At the HSE level, Na2GeSSe2 in Cmc2_1 (lattice parameters set to Ag2GeSSe2 values) shows a computed smallest direct gap of 3.072 eV and a median ħω of optical transitions of 7.207 eV.